DFT results

* amorphous InGaZnO4 of low density (5.53 g/cm³), O atom (bonded to 1 In, 1 Ga and 1 Zn; to 2 In, 1 Ga and 1 Zn without the defect; 2.95 Å from the defect) at an O vacancy (charge 0; the missing O was bonded to 1 In and 2 Ga; nearest metals Ga at 1.6 Å, In at 1.7 Å, Ga at 2.5 Å, Zn at 3.0 Å and Ga at 3.5 Å): HSE06 on r2SCAN geometries (remark: such values missed their lab check; a learned potential made the glass) quadrupole coupling C_Q of ¹⁷O 3.88 MHz